DFT results

Task: estimate the hybrid DFT (HSE06) result for NbRu [Pmmn, orthorhombic] (remark: doubtful: it includes the strain energy of another functional's geometry).
Answer: formation energy 0.02 eV atom⁻¹

Q: What does SevenNet-0 (machine-learned potential) give for Cu2CdHfS2Se2 [Fmm2, orthorhombic]?
A: The formation energy is -0.67 eV atom⁻¹.

Task: estimate the DFT (r2SCAN) result for Ga3AlP2Sb2 [P3m1, trigonal].
Answer: formation energy -0.28 eV atom⁻¹

Q: What does SevenNet-0 (machine-learned potential) give for MoNb6In [Pm-3, cubic]?
A: The formation energy is -0.04 eV atom⁻¹.

Q: What does DFT (PBEsol) give for SnSi2C3 [Imm2, orthorhombic]?
A: The formation energy is 0.12 eV atom⁻¹.

Q: What does PET-OMat-S (machine-learned potential) give for CaIrB [P-6m2, hexagonal]?
A: The formation energy is -0.49 eV atom⁻¹.

Task: estimate the DFT (PBEsol) result for In3AlP3As [Cm].
Answer: formation energy -0.29 eV atom⁻¹

Q: What does DFT (r2SCAN) give for HfTi2GeO8 [Pmmm, orthorhombic]?
A: The formation energy is -2.99 eV atom⁻¹.